Calculated properties

- CaKI2Br (P1, #1), ε_biax = +3% in the (001) plane, all other strains zero: r2SCAN+D4+SOC theoretical bandgap 4.39 eV
- ordered Ba0.75Sr0.25O (Pm-3m, #221), sheared by +3% between the [110] and [001] axes: r2SCAN meta-GGA lowest optical-branch frequency at the BZ center (negative for an imaginary mode) -82.73 1/cm, mean clamped-ion dielectric constant 3.803, zero-frequency electronic refractive index (directional average) 1.950